Calculated properties

hydroxylated α-Al2O3(1-102), with 4.1 terminal OH and 4.1 bridging OH per nm², band of the O-H stretch of OH bonded to three Al (one mode per cell) at the reacting site after the step O-H* + HfCl4 → O-HfCl3* + HCl, 1.2 nm² cell; GGA-PBEsol (remark: the product may have lower forms); mean length of the stretching bonds 0.975 Å
GeO2 glass, reaction Ge-O + HBr → Ge-Br + H-O of one molecule with one Ge-O bond, for one representative 1.75 Å Ge–O bond, attacked Ge coordinated by 4 O, leaving O by 2 Ge, Ge–O–Ge angle 135°; r2SCAN on r2SCAN+rVV10 geometries (remark: barely checked against measurements; a learned potential made the glass; other bonds change too; probably about 0.2 eV too low, to judge by coupled cluster on molecules; the highest of 2 saddles; the attacked bond doesn't fully break); transition-state energy (relative to the free gas and the empty glass) 0.87 eV; activation barrier (from the molecule's lowest state beside the bond) 1.07 eV
reaction 2 Ni(tmeda)Cl2(g) + 7 Al(C2H5)3(g) → Ni2Al3(s) + 4 Al(C2H5)2Cl(g) + 2 tmeda(g) + 13 C2H4(g) + 13/2 H2(g), tmeda: tetramethylethylenediamine; RPBE//rev-vdW-DF2 (remark: this method missed its lab check, putting depositions too far uphill); electronic reaction energy 3.03 eV; reaction free energy with each gas at 1 bar (200 °C) -9.48 eV; reaction free energy with each gas at 1 bar (300 °C) -11.66 eV; reaction free energy with each gas at 1 bar (400 °C) -13.84 eV
rock salt GaN with Li on 2.08% of the cation sites and Hf on 4.17% of the cation sites, stress-free, one quasi-random Ga45Hf2LiN48 cell; GGA-PBEsol (remark: the same calculation in r2SCAN+rVV10 missed its lab check); energy relative to the wurtzite phase 740.0 meV per formula unit
polar orthorhombic (Pca21) Hf0.5Zr0.5O2 with Al on 6.25% of the cation sites and Cl on 3.12% of the anion sites, unstressed, disorder represented by a single Hf15Zr15Al2O62Cl2 quasirandom cell; r²SCAN (remark: not checked against measurements; uncertain, as one strain is very soft); Hill bulk modulus 168 GPa; Hill shear modulus 91 GPa
gas-phase dissociation V(NtBu)H3⁺ (rearranged) → V(NtBu)H2⁺ (rearranged) + H; ωB97M-V//ωB97X-D3(BJ) (remark: not checked against measurements; unsure, as CCSD(T) disagrees; spin-contaminated; lacks the spin-orbit correction); dissociation energy at 0 K 1.97 eV
bare α-quartz SiO2(0001) reconstructed into surface Si–O–Si bridges, etch step (*O)SiF3 + HF(g) → *OH + SiF4(g) (HF breaking the last Si-O back bond; once the site has reacted with 3 HF), in-plane cell area of 1.44 nm²; transition-state theory on HSE06-D3(BJ)//r2SCAN+rVV10 with a CCSD(T) cluster correction (remark: r2SCAN+rVV10 missed its lab check on barriers); log10 of the rate of crossing the barrier in s⁻¹ (from the gas at 1 Torr, per free site, 25 °C) -13.5; log10 of the rate of crossing the barrier in s⁻¹ (from the gas at 1 Torr, per free site, 250 °C) -6.8; log10 of the rate of crossing the barrier in s⁻¹ (from the gas at 1 Torr, per free site, 600 °C) -3.2; log10 of the rate constant of crossing the barrier in s⁻¹ (from the adsorbed state, 25 °C) -6.0
MgAl2O4 spinel in Fd-3m, W on Mg's site, in the growth that favours it most, with chemical potentials relative to the elements of 0 eV for W and -3.01 eV for Mg; r2SCAN with HSE06 band edges (remark: an unsure finite-size correction; not checked against measurements); formation energy with Fermi level at valence band top (charge +4) -8.14 eV; formation energy with Fermi level at valence band top (charge +3) -6.33 eV; formation energy with Fermi level at valence band top (charge -3) 26.88 eV
slab of GaN with Si3N4-covered polar faces, N atom (bonded to 3 Si at 1.66 to 1.85 Å; 1.7 Å from the defect's centre; 3.6 Å into the amorphous Si3N4 from the interface at the N face (000-1) of GaN) at a Si dangling bond (backed by three N) (charge +1; 4.9 Å into the amorphous Si3N4 from the interface at the N face (000-1) of GaN) in a stack; HSE (remark: one small model of the interface); intrinsic-atomic-orbital (IAO) charge of N (ground state) -1.08 e
amorphous InGaZnO4 (cooled at 3 K/ps), hydroxyl's O at an O vacancy holding two H (charge +2); r2SCAN ΔSCF (remark: a learned potential made the glass; some sites include a lasting rearrangement of the glass); scatter (1σ) of the core-level O 1s binding-energy shift (over 8 sites) 0.45 eV
GaAl7N8 in Cm, Mn on Al's site, an ordered alloy, on the 4b site with 4 N neighbours at a mean 1.89 Å; r²SCAN; unpaired electrons (charge +2) 2; unpaired electrons (charge +1) 3; unpaired electrons (charge 0) 4; unpaired electrons (charge -1) 5; local moment on the Mn atom (charge +2, in its PAW sphere) 1.97 μB; local moment on the Mn atom (charge +1, in its PAW sphere) 2.82 μB
single interstitial Ir atom in a-SrTiO3, charge +3 e, most stable site in each amorphous cell, cell-averaged; r²SCAN (remark: a learned potential made the glass); Bader charge of Ir 1.26 e; net spin moment 1 μB
wurtzite AlN in No. 186, silicon–lithium complex (Si_Al–Li_Al), charge 0, spin 1/2, about C1 symmetry, nucleus: N with 4 Al at 1.89 to 1.91 Å, 2.89 Å from the atom with the most spin; HSE; principal ¹⁴N hyperfine value (smallest in size) 0.98 MHz; principal ¹⁴N hyperfine value (middle in size) 1.02 MHz; principal ¹⁴N hyperfine value (largest in size) 8.31 MHz; core-polarization part of the isotropic ¹⁴N hyperfine coupling -2.26 MHz
amorphous indium-gallium oxide (2:1 In:Ga), O atom (bonded to 1 In and 2 Ga; 3.24 Å from the defect) at an O vacancy (charge 0; the missing O was bonded to 1 In and 2 Ga; nearest metals In at 1.8 Å, Ga at 1.8 Å, Ga at 2.7 Å, Ga at 3.0 Å and In at 3.6 Å); r²SCAN (remark: such values missed their lab check; a learned potential made the glass; the structure isn't a minimum in HSE06; it may ionize in a larger cell); quadrupole coupling C_Q of ¹⁷O 5.54 MHz; field-gradient asymmetry η 0.65
hydroxylated bixbyite Y2O3(111), with 3.1 bridging OH per nm², etch step *Y + *OH + HF(g) + H2O(g) → *Y-F + H2O(g) + H2O(g) (HF turning OH into H2O, with H2O as the proton's relay), cell area 1.94 nm²; HSE06-D3(BJ)//r2SCAN+rVV10 (remark: not checked against measurements); co-adsorption energy of both molecules before reaction (negative if bound) -1.53 eV; reaction energy (from the separated reactants to the separated products) -0.60 eV; reaction energy (from the separated reactants to the adsorbed products, before desorption) -2.46 eV; desorption energy of both gaseous products 1.86 eV
N on O's site near the interface of amorphous SiO2 on amorphous InGaZnO4 (model 2), 3.5 Å into the amorphous InGaZnO4 from interface 2; TASK (remark: one site in one model; the glass itself may hold the carrier; the same calculation in HSE06 missed its lab check); transition level above valence band of amorphous InGaZnO4 (0/-1) 0.56 eV
MoSi2 in No. 139, hydrogen trapped by the silicon vacancy, H coordination: 1 Mo + 4 Si, incl. E_f of the Si vacancy, μ_H from H2(g), μ_Si from elemental Si; r2SCAN+rVV10 on rescaled r2SCAN geometries (remark: not checked against measurements; vacancy energies converge slowly with the cell's size in this crystal); solution energy (without zero-point energy) 2.05 eV; solution energy (with zero-point energy from r2SCAN) 2.06 eV
SiIN(CH3)2(a) → N(CH3)2(a) + SiI(a) at the Si-terminated Mo5Si3(110) surface; RPBE//rev-vdW-DF2; activation barrier from the adsorbed reactant 0.95 eV
gaseous Y(NH2)3, name: triamidoyttrium; binary-encounter-Bethe (BEB) theory on G0W0 levels//ωB97X-D3(BJ) (remark: not checked against measurements); total electron-impact ionization cross section at 70 eV 14.2 Å²; total electron-impact ionization cross section at 100 eV 13.8 Å²; total electron-impact ionization cross section at 200 eV 10.9 Å²; total electron-impact ionization cross section at 500 eV 6.41 Å²; total electron-impact ionization cross section at 1000 eV 3.88 Å²
rutile TiO2 in No. 136, fluorine–aluminum complex (F_O–Al_Ti), charge 0, atom: Ti with 5 O at 1.83 to 1.95 Å and 1 F at 2.18 Å, 2.2 Å from the defect; r2SCAN ΔSCF (remark: such values missed their lab check, which had only other elements); core-level Ti 2p binding-energy shift (relative to the perfect crystal) -0.07 eV; initial-state part of the Ti 2p shift (relative to the perfect crystal) -0.15 eV; final-state (screening) part of the Ti 2p shift (relative to the perfect crystal) 0.08 eV
β-Si3N4(0001) with surface densities of 6.0 nm⁻² for NH2 and 6.0 nm⁻² for NH, band of the Hf-N stretch of NH2 bonded to Hf (mixed with the rock of NH2 bonded to Hf and Si; one mode per cell) at the reacting site after the step N-HfCl3* + NH3 → N-HfCl2(NH2)* + HCl (earlier: HfCl4 binds at N-H and loses Cl as HCl), simulation cell of 1.5 nm²; rev-vdW-DF2 (remark: not checked against measurements; the product may have lower forms; less sure, as it couples to atoms that were held); infrared intensity (per cell, field normal to the surface) 0.1 km/mol
clean Ir(111) surface, surface Ir atom (bonded to 9 Ir, and to Cl and W of the adsorbate; 0.1 Å above the adsorbate-free surface's top heavy atom; one of 2 alike) beside intact adsorbed WCl5, θ = 0.98 nm⁻²; r2SCAN+rVV10; shortest bond length Ir-Ir 2.69 Å; longest bond length Ir-Ir 2.81 Å; bond length Ir-Cl (to the adsorbate) 2.40 Å; bond length Ir-W (to the adsorbate) 2.80 Å
substitutional nitrogen impurity (N_O) in amorphous In-Ga-Zn-O of composition In:Ga:Zn = 4:1:1, O site, d(O–In) = 2.05, 2.18, 2.26, 2.46 Å in the pristine structure; DD-PBE0 (remark: a learned potential made the glass; not checked against measurements, and a related check on crystals missed; one site in one model); reaction energy of filling the O vacancy (negative if favourable) (from ½N2, charge +2 when empty and -1 when filled, Fermi level at the conduction band minimum) 1.58 eV
hydroxyl-covered hexagonal La2O3(0001) bearing 10.0 OH groups per square nanometer, surface O atom (bonded to 2 H and La; donating an H bond to O; 0.1 Å above the adsorbate-free surface's top heavy atom) beside intact adsorbed acetylacetone (enol), θ = 0.83 nm⁻²; HSE06 ΔSCF on r2SCAN+rVV10 geometries (remark: its lab check passed, but had no case like this; one of several forms of this termination; the surface is metastable, as it has a lower form; the substrate's O line converged slowly; at best metastable, as a reacted form is lower; a bond of the surface opens; a little less sure, as it converged slowly); core-level O 1s binding-energy shift (relative to the substrate's own line) 4.95 eV